DFT results

formula & symmetry & case & theory & result \\
\hline
vanadium(III) oxychloride & - & free-standing 2D crystal, +1.2% biaxial strain in its plane & hybrid DFT (HSE06) & highest spin magnetic moment among all atomic sites 1.872 μB \\
GaFeRbF6 & P312 & +3.6% shear strain between [0001] and [1-100] & DFT-PBEsol & highest spin magnetic moment among all atomic sites 3.520 μB; stress in shear 0.438 GPa \\